{"formula": "polar Pca2₁ ZrO2 with cation-site fractions of 6.25% Sr and 6.25% W", "case": "fully relaxed Zr28Sr2W2O64 supercell, one special quasi-random structure", "xc": "r2SCAN+rVV10", "remark": "not checked against measurements", "tr(ε_∞)/3": 5.09}
{"formula": "polar Pca2₁ ZrO2 with cation-site fractions of 6.25% Zn and 6.25% Mo", "case": "fully relaxed Zr28Zn2Mo2O64 supercell, one special quasi-random structure", "xc": "DFT-LDA", "remark": "not checked against measurements", "tr(ε_∞)/3": 5.79}